Simulation summary

crystal; symmetry; system; theory; remark; result
Y3TaO7; C2221; -; PBE; -; calculated electronic band gap 3.60 eV
zirconium nitride (ZrN); P63/mmc, no. 194; +1% uniaxial strain along [0001], other dimensions held; PBEsol; -; "electronic DOS in a window of about ±0.2 eV centered on the Fermi energy 0.275 states/eV per atom; ΔE vs. the undeformed cell 2.028 meV per atom; σ_uniaxial (tensile > 0) 5.312 GPa"
SbGaSeTe2; R3m, no. 160; -; PET-OMAD-S (machine-learned potential); doubtful: it includes the strain energy of another functional's geometry; ΔEf -0.20 eV atom⁻¹
CuGeO2; P4/nmm, no. 129; -; rVV10; -; "D_calc 5.027 g cm⁻³; mean nearest-neighbor separation 1.987 Å; a-axis length 3.778 Å; lattice constant c 7.785 Å; mean distance between the copper site and the 4 closest atoms 1.933 Å"